Simulation summary

| Compound | Symmetry | Method | Result |
|---|---|---|---|
| CaY$_{3}$Al$_{8}$ | R3m, no. 160 | r²SCAN | nearest neighbours (Al–Al) 2.76 Å; nearest neighbours (Y–Al) 3.24 Å; nearest neighbours (Ca–Al) 3.27 Å |
| LiBaGaF6 | P312 | r²SCAN | nearest neighbours (Ga–F) 1.90 Å; nearest neighbours (Li–F) 2.02 Å; nearest neighbours (Ba–F) 2.61 Å |
| Cs$_{4}$AcO$_{4}$ | C2/m, no. 12 | r2SCAN+rVV10 | nearest neighbours (Ac–O) 2.40 Å; nearest neighbours (Cs–O) 2.78 Å |
| C$_{4}$H$_{4}$CuN$_{2}$O$_{4}$Re | P2$_{1}$/c, no. 14 | r2SCAN+rVV10 | nearest neighbours (C–H) 1.08 Å; nearest neighbours (C–N) 1.34 Å; nearest neighbours (Re–O) 1.72 Å; nearest neighbours (Cu–N) 1.90 Å |